Calculations on PaUTi [P63/mmc] with r2SCAN yield a maximum atomic magnetic moment μ_max of 1.31 μ_B, a volume magnetization μ0M of 0.00 T, a magnitude of the spin polarisation of the Fermi-level density of states of 0.00 % and an energy of the lowest non-ferromagnetic order relative to the ferromagnetic state of -73 meV per magnetic atom. Calculations on Mg2FeAl3O8 [Imm2] with r2SCAN+U yield a maximum atomic magnetic moment μ_max of 3.79 μ_B, a volume magnetization μ0M of 0.00 T and an energy of the lowest non-ferromagnetic order relative to the ferromagnetic state of -16 meV per magnetic atom. Calculations on Mo2O3 [R-3c] with r2SCAN+U yield a maximum atomic magnetic moment μ_max of 1.70 μ_B, a volume magnetization μ0M of 0.00 T and an energy of the lowest non-ferromagnetic order relative to the ferromagnetic state of -203 meV per magnetic atom. Calculations on Ba2Ca3Cu4HgO10 [P4/mmm] with r2SCAN+U yield a maximum atomic magnetic moment μ_max of 0.55 μ_B, a volume magnetization μ0M of 0.00 T and an energy of the lowest non-ferromagnetic order relative to the ferromagnetic state of -153 meV per magnetic atom. With r2SCAN+U, we obtain for MgNiO2 [P4/mmm] a maximum atomic magnetic moment μ_max of 1.65 μ_B, a volume magnetization μ0M of 0.00 T and an energy of the lowest non-ferromagnetic order relative to the ferromagnetic state of -129 meV per magnetic atom. With r2SCAN+U, we obtain for Ta2V4O9 [R-3c] a maximum atomic magnetic moment μ_max of 2.10 μ_B, a volume magnetization μ0M of 0.00 T and an energy of the lowest non-ferromagnetic order relative to the ferromagnetic state of -293 meV per magnetic atom. Calculations on CsNa4Ba [F-43m] with r2SCAN yield a maximum atomic magnetic moment μ_max of 0.14 μ_B, a volume magnetization μ0M of 0.00 T and a magnitude of the spin polarisation of the Fermi-level density of states of 0.00 %. Calculations on La5Pb2Ge2 [Cmce] with r2SCAN (remark: the magnetic order is undecided) yield a maximum atomic magnetic moment μ_max of 0.16 μ_B, a volume magnetization μ0M of 0.04 T and a magnitude of the spin polarisation of the Fermi-level density of states of 47 %.